Within transition-state theory on HSE06-D3(BJ)//r2SCAN+rVV10, the reaction O-H* + BuCN → O-(BuCN·H)* (BuCN = pentanenitrile) on amorphous SiO<sub>2</sub> with 4.1 OH/nm² (1.45 nm² cell, gas at 10 Pa) (remark: r2SCAN+rVV10 missed its lab check on sticking probabilities; a lower path may exist; one patch of a glass that a learned potential made; the slab has a lower form) is found to have an Arrhenius activation energy for reaction from the adsorbed state (250 °C) of 1.89 eV, a decadic logarithm of the rate coefficient in s⁻¹ for reaction out of the adsorbed state at 250 °C of -5.4, a log10 of the reverse rate constant in s⁻¹ at 250 °C of 3.3 and a log10 of the forward turnover frequency in s⁻¹ at 250 °C, neglecting the reverse reaction of -7.5.
The reaction HfCl4 → HfCl3* + Cl* at a full inhibitor layer of (dimethylamino)trimethylsilane (bound by SiMe3(NMe2) + H* → SiC3H9* + C2H7N; 3.4 per nm²), less one molecule per cell, on amorphous InGaZnO<sub>4</sub> with 6.9 OH/nm² (1.16 nm² cell, gas at 10 Pa) was studied in transition-state theory on rev-vdW-DF2//r2SCAN+rVV10 (remark: not checked against measurements; from a constrained structure, not a true saddle; one patch of a glass that a learned potential made; the slab has a lower form; the top may be a constrained point on the way into the layer; with estimated vibrations), where its Arrhenius activation energy for reaction from the adsorbed state (250 °C) equals 0.26 eV, its decadic logarithm of the rate coefficient in s⁻¹ for reaction out of the adsorbed state at 250 °C equals 9.6, its log10 of the reverse rate constant in s⁻¹ at 250 °C equals 0.4 and its log10 of the forward turnover frequency in s⁻¹ at 250 °C, neglecting the reverse reaction equals 0.3.
The reaction [C5H13O2Si]* + HfCp(NMe2)3 → NMe2* + [C5H13O2Si]Hf(C5H5)(NMe2)2* (HfCp(NMe2)3 = (cyclopentadienyl)tris(dimethylamido)hafnium) at a full inhibitor layer of trimethoxy(propyl)silane (bound by Si(nPr)(OMe)3 + H* → SiC5H13O2* + CH4O; 2.5 per nm²) on amorphous HfO<sub>2</sub> with 6.7 OH/nm² (1.19 nm² cell, gas at 10 Pa) was studied in transition-state theory on ωB97M-V//r2SCAN+rVV10 (remark: not checked against measurements; from a constrained structure, not a true saddle; one patch of a glass that a learned potential made; with estimated vibrations), where its Arrhenius activation energy for reaction from the adsorbed state (250 °C) equals 2.74 eV, its decadic logarithm of the rate coefficient in s⁻¹ for reaction out of the adsorbed state at 250 °C equals -18.3 and its log10 of the reaction probability per impingement at T = 250 °C equals -30.6.
The reaction O-H* + HfCpCl3 → O-Hf(C5H5)Cl2* + HCl (HfCpCl3 = trichloro(cyclopentadienyl)hafnium) on amorphous Ta<sub>2</sub>O<sub>5</sub> with 4.7 OH/nm² (1.27 nm² cell, gas at 10 Pa) was studied in transition-state theory on rev-vdW-DF2//r2SCAN+rVV10 (remark: this method missed its lab check on sticking probabilities; includes a surface proton's move; one patch of a glass that a learned potential made; other bonds change too; the slab has a lower form; with estimated vibrations), where its Arrhenius activation energy for reaction from the adsorbed state (250 °C) equals 0.78 eV and its decadic logarithm of the rate coefficient in s⁻¹ for reaction out of the adsorbed state at 250 °C equals 5.1.